With HSE06, we obtain for the (11-20) surface of ZrTi3C2S2 [P3m1] (8.1 Å film) an electronic density of states near the Fermi level (within about 0.2 eV) of 0.281 states/eV per atom.
With HSE12s, we obtain for the (0001) facet of ZrTi2Ni9 [R-3m, no. 166] (6.2 Å thick film) an electronic density of states near the Fermi level (within about 0.2 eV) of 0.455 states/eV per atom.